hybrid DFT (HSE06) predicts that BiAlS₃ in Cm has a calculated least direct gap of 3.02 eV and a calculated band gap with spin-orbit coupling of 2.06 eV. hybrid DFT (HSE06) gives K₃TaO₄ in Pmn2₁ a calculated least direct gap of 5.17 eV.